DFT results

* kesterite Cu2ZnGeTe4, hydrogen at an interstitial site (H_i), under the most favorable growth conditions for the defect: r²SCAN+rVV10 with HSE06 band edges E_form (EF at midgap) 1.84 eV
* antiperovskite Sr3BiN (100), terminated by half a plane of Sr2N, with SrBi beneath: r²SCAN+rVV10 empty surface state depth below EC 0.26 eV, azimuthally averaged tensile surface stress 0.8 N/m
* rhombohedral Bi8Se9 (R-3m, No. 166), neutral vacant selenium site (Va_Se), 6c site (0, 0, 0.06), under Se-rich conditions: r²SCAN+rVV10 defect formation energy 1.97 eV
* tetragonal Sr2CaBN3 (P4/mmm, No. 123), vacant strontium site (Va_Sr): r²SCAN with HSE06 band edges (remark: further charges may be stable) transition level ε(-/2-) measured from the VBM 0.25 eV, transition level ε(-/2-) measured down from the CBM 1.45 eV
* AlAs, nitrogen incorporated on the arsenic sublattice (N_As), under the most favorable growth conditions for the defect: r²SCAN with HSE06 band edges formation energy (charge 0, Fermi level at VBM) 2.15 eV, formation energy (charge -1, Fermi level at VBM) 4.43 eV, formation energy (charge -2, Fermi level at VBM) 7.25 eV
* orthorhombic Ag2SnGeS4 (Pmn21, No. 31), antimony incorporated on the germanium sublattice (Sb_Ge): r²SCAN with HSE06 band edges PL band width W(300 K) for electron capture by the 0 state 0.44 eV
* In2O3 (Pbcn), S on O's site, site 8d at 0.15 0.39 0.4: HSE06 (remark: further charges may be stable) transition level ε(4+/0) measured from the VBM 1.44 eV, transition level ε(4+/0) measured down from the CBM 1.04 eV
* double perovskite Ba2TmNbO6, thulium antisite on the barium site (Tm_Ba): r²SCAN with HSE06 band edges (remark: further charges may be stable; 4f levels left out) transition level ε(+/0) measured from the VBM 3.91 eV, donor ionization energy (+/0) 0.59 eV
* monoclinic C4H4CaO6 (C2/c, No. 15), vacant calcium site (Va_Ca), host decomposition products as atomic reservoirs: r²SCAN+rVV10 with HSE06 band edges (remark: further charges may be stable) E_form (EF at midgap) 2.60 eV
* monoclinic ZrO2, zinc hopping between interstitial positions, +2 charge state: RPA+ on r²SCAN's orbitals (remark: this method missed its lab check) diffusion barrier in the (1 0 0) plane 2.30 eV
* cubic Al3TiN4 (Pm-3m, No. 221), dilute boron incorporated on the nitrogen sublattice (B_N): r²SCAN ΔH_sol at saturation 1.59 eV, change in volume on solute incorporation 5.3 Å³ per solute atom
* cubic La3Cu3Sb4 (I-43d, No. 220), copper interstitial (Cu_i): HSE06 transition level ε(+/0) measured from the VBM 0.54 eV, donor ionization energy (+/0) 0.00 eV
* Mg2TiRh5B2 (P4/mbm), (100) surface, ending in Rh over Mg: r²SCAN E_surf 2.17 J/m2
* GaN, beryllium–boron complex (Be_Ga–B_Ga): r²SCAN binding energy (> 0 is attractive) for (B_Ga-Be_Ga) (q = 0) from B_Ga (q = 0) + Be_Ga (q = 0) 0.43 eV, binding energy (> 0 is attractive) for (B_Ga-Be_Ga) (q = -1) from B_Ga (q = 0) + Be_Ga (q = -1) -0.07 eV
* chalcopyrite BeGeP2 (101), terminated by half a plane of P, with Be beneath: r²SCAN mean surface excess energy per unit area 1.28 J/m2, empty surface state depth below EC 0.42 eV, directionally averaged mean tensile surface stress f 2.7 N/m
* RbNaZn2P2 (P-3m1), interstitial P, in the growth that favours it most: r²SCAN with HSE06 band edges (remark: further charges may be stable) formation energy (charge +1, Fermi level at VBM) 2.00 eV, formation energy (charge 0, Fermi level at VBM) 1.85 eV, formation energy (charge -1, Fermi level at VBM) 2.19 eV, formation energy (charge -2, Fermi level at VBM) 4.29 eV, formation energy (charge -3, Fermi level at VBM) 6.33 eV